DFT results

| formula | symmetry | method | energy of mixing ΔE_mix (reference states: LiAgS and LiAgSe, both in space group Pmn21) [meV atom⁻¹] |
|---|---|---|---|
| monoclinic Ag2Li2SSe | #6 | PET-OMAD-S (machine-learned potential) | 3.243 |